Compound & Case & Method & Remark & Result \\
\hline
methylated amorphous SiO₂ as a model for SiOCH, with 2.8 Si–CH₃ nm⁻² and 1.4 OH nm⁻² & reaction benzotriazole → C6H4N3* + H* (by N-H scission, opening one of the surface's Si-O bonds), 1.45 nm² cell & r²SCAN+rVV10 & one patch of a glass that a learned potential made; the slab may have a lower form & H-O distance at the transition state (a bond that the reaction forms) 1.16 Å; N-Si distance at the transition state (a bond that the reaction forms) 1.93 Å; N-H distance at the transition state (a bond that the reaction breaks) 1.30 Å; O-Si distance at the transition state (a bond that the reaction breaks) 1.99 Å; lower bound on the transition state's imaginary frequency 524 cm-1 \\
amorphous Al₂O₃ film surface with an areal OH density of 7.2/nm² & reaction Si(nBu)(OH)3 → C4H11O3Si* + H* (by O-H scission; Si(nBu)(OH)3 = butyltrihydroxysilane), 1.11 nm² cell & r²SCAN+rVV10 & crowded by its periodic images; one patch of a glass that a learned potential made; the slab has a lower form & H-O distance at the transition state (a bond that the reaction forms) 1.18 Å; O-Al distance at the transition state (a bond that the reaction forms) 1.84 Å; O-H distance at the transition state (a bond that the reaction breaks) 1.24 Å; lower bound on the transition state's imaginary frequency 585 cm-1 \\